Simulation summary

Crystal, Symmetry, Theory, Static dielectric constant
Hf1 La1 Nb1 O6, #149, PBEsol, 28.0
Ca1 F1 S1, #12, PBEsol, 11.1
Ba1 Ge1 Li2 S4, #121, PBEsol, 9.3
barium fluosilicate (BaSiF6), #225, PBEsol, 4.8